Calculated properties

ωB97X-D3(BJ) predicts that gaseous [(LiBr)2]⁻ (doublet, rearranged, anion of: lithium bromide dimer) has a d(Li–Li) of 3.897 Å and a Li-Br distance (min.) of 2.266 Å.